ordered Mg0.5Zn0.5Te0.5Se0.5 (No. 160), (11-20) face | r2SCAN+rVV10 | surface energy: 0.53 J/m²
Hg3In2Se3S3 (R3), (10-10) surface | r2SCAN+rVV10 | surface energy: 0.36 J/m²
Ti2SiN (No. 194), (10-10) face | r2SCAN | surface energy: 1.63 J/m²
PrEu (No. 187), (20-21) face | r2SCAN | surface energy: 0.70 J/m²
D03 Fe3Co (Fm-3m), (111) surface | r2SCAN | surface energy: 2.87 J/m²
Mo2MnB2 (No. 127), (100) face | r2SCAN | surface energy: 3.18 J/m²
Fe5Sn (No. 12), (310) face | r2SCAN | surface energy: 1.85 J/m²
Y16Mo15O44(AsO4) (No. 2), (011) face | r2SCAN+U (remark: may be polar) | surface energy: 1.71 J/m²
Zn2SiSe4 (No. 121), (100) face | r2SCAN | surface energy: 0.37 J/m²
Nb2ReMn3 (P63/mmc), (0001) surface | r2SCAN | surface energy: 2.80 J/m²
Mg36MnIr17 (No. 123), (110) face | r2SCAN | surface energy: 1.54 J/m²
LiPdIn4 (No. 140), (101) face | r2SCAN+rVV10 | surface energy: 0.86 J/m²
Bi4TeS2 (R-3m), (0001) surface | rev-vdW-DF2 | surface energy: 0.22 J/m²
La3O3Se (No. 12), (201) face | r2SCAN | surface energy: 0.66 J/m²
LiZnSb (F-43m), (331) surface | r2SCAN | surface energy: 0.43 J/m²
Ta2WRe (No. 225), (111) face | r2SCAN | surface energy: 3.74 J/m²
CaZn2As2 (P-3m1), (10-12) surface | r2SCAN+rVV10 | surface energy: 0.83 J/m²
ScNi (No. 221), (211) face, without spin polarization | r2SCAN+rVV10 | surface energy: 1.82 J/m²
CuRhTe4 (P21/c), (001) surface | r2SCAN | surface energy: 0.44 J/m²
Zr2N (No. 136), (301) face | r2SCAN+rVV10 | surface energy: 2.46 J/m²
FeB-type HfB (Pnma), (102) surface | LDA | surface energy: 2.78 J/m²
Hf2Mn3Ir (No. 194), (10-11) face | r2SCAN | surface energy: 2.33 J/m²
Y2CdGe2 (P4/mbm), (301) surface | r2SCAN | surface energy: 1.18 J/m²
W2B (No. 140), (312) face | r2SCAN | surface energy: 3.51 J/m²